| Compound | Symmetry | Theory | Result | experimental value |
|---|---|---|---|---|
| h-ditungsten trinitride | - | r²SCAN | density 11.80 g/cm³; energy above competing phases 376 meV/atom; cohesive energy 6.25 eV/atom; states at Fermi level 0.37 per eV per atom | - |
| tantalum(V) oxybromide (TaOBr3) | P21/m, monoclinic | r2SCAN+rVV10 | density 5.12 g/cm³; energy above competing phases 50 meV/atom; cohesive energy 4.73 eV/atom | - |
| Al5O6(NO2)(OH)2 | P-1, triclinic | r2SCAN+rVV10 | density 3.27 g/cm³; energy above competing phases 75 meV/atom; cohesive energy 5.64 eV/atom | - |
| LiMgZr4N6 | Pmmm, orthorhombic | r²SCAN | density 5.72 g/cm³; energy above competing phases 7 meV/atom; cohesive energy 6.28 eV/atom; states at Fermi level 0.12 per eV per atom | - |
| PdHg | P63/mmc, hexagonal | r²SCAN | density 12.39 g/cm³; cohesive energy 2.33 eV/atom; states at Fermi level 0.309 per eV per atom | PdHg (potarite, P4/mmm): density 14.88 g/cm³ (measured on natural mineral) |
| V7SbO20 | P1 | r2SCAN+rVV10 | density 3.75 g/cm³ | - |
| lead metatantalate (PbTa2O6) | R-3m, rhombohedral | r²SCAN | density 9.06 g/cm³; energy above competing phases -2 meV/atom; cohesive energy 6.74 eV/atom | - |
| Hf3TlC2 | P63/mmc, hexagonal | PBEsol | density 13.49 g/cm³; energy above competing phases -10 meV/atom; states at Fermi level 0.24 per eV per atom | - |
| CdGa2SnP4 | P-42m, tetragonal | r2SCAN+rVV10 | density 4.56 g/cm³; energy above competing phases 41 meV/atom; cohesive energy 3.43 eV/atom | - |
| nitrosonium hexafluorophosphate ((NO)(PF6)) | R3, rhombohedral | r2SCAN+rVV10 | density 2.82 g/cm³; energy above competing phases -26 meV/atom; cohesive energy 3.93 eV/atom | - |
| SrGe3Si4 | P-3m1, trigonal | r²SCAN | density 3.86 g/cm³; cohesive energy 4.18 eV/atom; states at Fermi level 0.014 per eV per atom | - |
| CuZnAuSiTe4 | I-4, tetragonal | r²SCAN | density 6.43 g/cm³; energy above competing phases 49 meV/atom; cohesive energy 3.00 eV/atom | - |
| Mg3Ga2P4 | Pbam, orthorhombic | r²SCAN | density 3.05 g/cm³; cohesive energy 3.20 eV/atom | - |
| Mg2Nb3AlB12 | P6/mmm, hexagonal | r²SCAN | density 4.84 g/cm³; energy above competing phases 31 meV/atom; cohesive energy 6.07 eV/atom; states at Fermi level 0.26 per eV per atom | - |
| Li6NiSc2O7 | P-1, triclinic | r2SCAN+rVV10 | density 3.10 g/cm³; energy above competing phases 49 meV/atom; cohesive energy 5.18 eV/atom | - |
| KNa9In2O8 | Pnma, orthorhombic | r²SCAN | density 3.41 g/cm³; energy above competing phases 7 meV/atom; cohesive energy 3.46 eV/atom | - |